Calculations on H at an interstitial site (H_i) in orthorhombic HfO3Sr in Pnma with DD-RSH-CAM yield a (+/-) defect level above the top of the valence band of 5.18 eV and a (+/-) defect level below the bottom of the conduction band of 2.02 eV. With DD-RSH-CAM, we obtain for H at an interstitial site (H_i) in gamma-B3BiO6 a (+/-) defect level above the top of the valence band of 4.69 eV and a (+/-) defect level below the bottom of the conduction band of 1.37 eV. With r²SCAN with HSE06 band edges, we obtain for N on Si's site in Ba2Si5N8 in Pmn21 (site 2a at 0 0.95 0.69) (remark: further charges may be stable) a (+/0) defect level above the top of the valence band of 1.05 eV, a (+/0) defect level below the bottom of the conduction band of 3.07 eV, a (0/-) defect level above the top of the valence band of 3.11 eV and a (0/-) defect level below the bottom of the conduction band of 1.02 eV. Calculations on substitutional Sn on the As site (SnAs) in beta-AsLiSe2 with HSE06 hybrid DFT yield a (0/-) defect level above the top of the valence band of 0.75 eV and a (0/-) defect level below the bottom of the conduction band of 0.53 eV.